Calculated properties

Formula; Symmetry; Method; Result
Cu₆MgO₈; Fm3̄m; DFT (r2SCAN); "3d orbital population per Cu atom (occupied states) 9.2; occupied Cu 3d band centre relative to EF -3.39 eV; 2p orbital population per O atom (occupied states) 5.1; occupied O 2p band centre relative to EF -4.31 eV"
LiHgRhF₆; P3̄1c; DFT (r2SCAN); "main component Vzz of the EFG tensor at Li -0.019 ×10²¹ V/m²; asymmetry parameter η of the Li EFG tensor 0.00; Li quadrupolar coupling constant CQ (absolute value) 0.018 MHz; highest Li NQR frequency 0.009 MHz; main component Vzz of the EFG tensor at Rh -0.90 ×10²¹ V/m²; asymmetry parameter η of the Rh EFG tensor 0.00"
Ca6Sn2O; Fm-3m; DFT (r2SCAN); "Pugh's ductility index (B/G) 1.12; longitudinal speed of sound 5.28 km s⁻¹; vt 3.37 km s⁻¹; average sound velocity 3.70 km s⁻¹; Debye temperature 370 K; minimal lattice thermal conductivity (k_min) 0.75 W m⁻¹ K⁻¹"
SrSnSb; Cmcm; r2SCAN+rVV10; volume per atom 34.0 Å³ per atom
Zr₆MnSi₂; P6̄2m; DFT (r2SCAN); "elastic stiffness constant C11 191 GPa; elastic stiffness constant C12 73.1 GPa; elastic stiffness constant C13 86.8 GPa; elastic stiffness constant C33 132 GPa; elastic stiffness constant C44 71.9 GPa"
Zr₂Rh₂Ga; Immm; DFT (r2SCAN); "unscreened Drude plasma energy 4.35 eV; lowest unscreened intraband plasma energy over electric-field directions 3.23 eV; lowest plasmon energy ħω_pl 13.92 eV; localized surface plasmon resonance quality factor −ε1/ε2 at 633 nm 0.06; fraction of incident sunlight absorbed by an opaque specimen 43 %; daylight transmittance of a 10 nm film 29 %"
Cu₂ZrTeS₂; C2/m; hybrid DFT (HSE06); "calculated Eg (direct) 0.96 eV; calculated band gap including spin-orbit coupling 0.64 eV; calculated minimum direct band gap with spin-orbit coupling 0.91 eV"
SrCa₂PdO₅; Immm; DFT (r2SCAN); "Pugh's ductility index (B/G) 1.98; longitudinal speed of sound 6.64 km s⁻¹; vt 3.65 km s⁻¹; average sound velocity 4.07 km s⁻¹; Debye temperature 509 K; minimal lattice thermal conductivity (k_min) 1.4 W m⁻¹ K⁻¹"
KCeSiSe4; P21; r2SCAN+rVV10; "main component Vzz of the EFG tensor at K 0.85 ×10²¹ V/m²; asymmetry parameter η of the K EFG tensor 0.37; K quadrupolar coupling constant CQ (absolute value) 1.24 MHz; highest K NQR frequency 0.634 MHz; main component Vzz of the EFG tensor at Si -0.82 ×10²¹ V/m²; asymmetry parameter η of the Si EFG tensor 0.56"
Ba₆RhAu₂In; R3; DFT (r2SCAN); "5p orbital population per Ba atom (occupied states) 6.0; occupied Ba 5p band centre relative to EF -14.30 eV; 4d orbital population per Rh atom (occupied states) 9.1; occupied Rh 4d band centre relative to EF -1.78 eV; 5d orbital population per Au atom (occupied states) 9.8; occupied Au 5d band centre relative to EF -4.65 eV"
LiRh; P6̄m2; DFT (r2SCAN); volume per atom 13.1 Å³ per atom
C8H6Br2Cl2CuN4; P21/c; r2SCAN+rVV10; elastic stiffness constant C46 -2.1 GPa